LAK on r²SCAN geometries run on InGaZnO₄ in the amorphous state, Ga atom (bonded to 4 O; 2.69 Å from the defect) at interstitial H (charge +1; as a hydroxyl; nearest metals In at 2.6 Å, Ga at 2.7 Å, Zn at 2.7 Å, Zn at 2.8 Å and Ga at 3.0 Å) (remark: such values missed their lab check; a learned potential made the glass) finished: C_Q(⁷¹Ga) = 8.7 MHz